DFT results

With r2SCAN+rVV10, we obtain for the band of the C-C stretch of CH bonded to two C and Hf (the lower in wavenumber of 2 such; 2 modes per cell) at the reacting site after the step O-H* + HfCp2Cl2 → O-Hf(C5H5)2Cl* + HCl on hydroxylated monoclinic HfO2(-111), with 2.3 terminal OH and 2.3 bridging OH per nm² (1.3 nm² cell) (remark: such values missed their lab check in r2SCAN+rVV10; the product may have lower forms) an ω_harm (intensity-weighted mean) of 1151 cm-1 and a harmonic wavenumber after deuteration (H → D) of 1091 cm-1.
Calculations on a nearest-neighbor Ca(Zr)–H(i) pair in monoclinic ZrO2 (P21/c, monoclinic) (charge 0, spin 1/2, about C1 symmetry, nucleus: Zr with 7 O at 2.07 to 2.23 Å, 3.56 Å from the atom with the most spin, mean of 2 alike) with DD-PBE0 on HSE06 geometries (remark: this charge is never the stable one; the isotropic part is numerically unsure by about 3 MHz; the isotropic part lacks core polarization) yield a ⁹¹Zr Fermi contact term A_iso of 4.01 MHz.
Calculations on the reaction O-AlMe2* + iPrOH → O-AlMe(OiPr)* + CH4 (co-reactant's ligand exchange; following O-H* + AlMe3 → O-AlMe2* + CH4; the grafted Al is bonded to one O and one OH of the surface) on hydroxylated α-cristobalite SiO2(101) (single silanols, 4.9 OH/nm²) (computational cell spanning 1.63 nm^2) with HSE06-D3(BJ)//r2SCAN+rVV10 (remark: r2SCAN+rVV10 missed its lab check on barriers) yield an Ea (from the adsorbed state) of 0.94 eV, an energy of the activated complex with the isolated reactants taken as zero of -0.16 eV and a reverse barrier height measured from the adsorbed product state of 1.18 eV.
Calculations on the entrance-channel complex of the gas-phase Si(OCH3)2(OH)2 + H2O → Si(OCH3)(OH)3 + CH3OH protolysis (multiplicity = 1) with r2SCAN-D4//ωB97X-D3(BJ) (remark: not checked against measurements) yield a relative enthalpy at 298 K (vs. separated reactants) of -33.3 kJ mol⁻¹.
Calculations on a Zn atom (with a share of the trapped electrons; neighbours O at 2.01, 2.04 and 2.09 Å; nearest metal In at 2.84 Å; 1.75 Å from the defect) at an O vacancy holding one H (charge -1; as H on metal; the missing O was bonded to 2 In and 2 Zn; nearest metals Zn at 1.8 Å, In at 1.8 Å, Zn at 2.3 Å, In at 2.3 Å and Zn at 3.3 Å) in non-crystalline In-Zn oxide of metal composition In:Zn = 2:1 with HSE06 ΔSCF on r2SCAN geometries (remark: not checked against measurements; a learned potential made the glass; the structure isn't a minimum in HSE06; it may ionize in a larger cell; metals trap two of the electrons, and in HSE06 such forms are almost never as stable as charge +1; without the cell's charged background, about 0.2 eV higher per unit of positive charge) yield a ΔBE(Zn 2p) relative to the Zn mean in the defect-free film of -0.22 eV.
With HSE06 on r2SCAN geometries, we obtain for an O atom (bonded to 3 Ga; 3.27 Å from the defect) at interstitial H (charge -1; as H on metal; nearest metals Ga at 1.6 Å, Ga at 2.0 Å, Ga at 3.1 Å, Ga at 3.6 Å and Ga at 3.6 Å) in amorphous Ga2O3 (remark: such values missed their lab check; a learned potential made the glass; usually not the lowest form at this charge) an electric quadrupole coupling constant C_Q of the O-17 nucleus of 6.18 MHz.
With HSE06 on r2SCAN+rVV10 geometries, we obtain for P21/c Hf0.5Zr0.5O2 with 6.25% of the cations replaced by Ge and 6.25% by Ti (σ = 0, single SQS configuration, Hf14Zr14Ge2Ti2O64) (remark: not checked against measurements) a relative energy (polar Pca2_1 phase = 0) of -55.5 meV per formula unit.
With RPBE//r2SCAN+rVV10, we obtain for the removal of one surface atom as WO2Br2(g) on initially bare m-WO3(001) after adsorption of 2.8 HBr/nm² (in-plane supercell area: 1.08 nm2) (remark: not checked against measurements; an upper bound) a lowest-energy removal cost among the sites examined, any ligands taken off the surface of 0.82 eV.
Calculations on Ir at a Σ17(530)[001] STGB of bcc Mo (solute on the Mo site 2.6 Å away from the interface plane, boundary area of 0.87 nm² per solute atom) with r²SCAN (remark: this method missed its lab check) yield a dopant or impurity segregation energy, bulk Mo substitutional site as zero (negative if trapped) of -0.49 eV.
With LC-ωPBE, we obtain for a dangling bond of C3≡Si• type near the Al2O3/4H-SiC(0001) interface (0.8 Å into the 4H-SiC from interface 1, the Si face, (0001), of 4H-SiC against Al2O3, total charge 0, reaction: Si• + NH3 → Si-NH2 + H) (remark: one path at one site in one model; an end point may not be fully relaxed; the climb out of an intermediate well exceeds this barrier; more than one step, with one saddle converged; not checked against measurements) a reverse barrier of 1.45 eV.
With r2SCAN-D4//ωB97X-D3(BJ), we obtain for the gas-phase dissociative ionization e⁻ + Te(NH2)(NEt2) → Te(NEt2) + NH2⁺ + 2 e⁻ (remark: not checked against measurements) a thermochemical reaction threshold ΔE(0 K) of 13.05 eV.
Calculations on Hf(NH2)Br4 on Hf/N-terminated HfN(100) with rev-vdW-DF2 (remark: this method missed its lab check) yield a reaction energy to form it from solid hafnium and gaseous HBr, NH3 and H2 of -11.23 eV.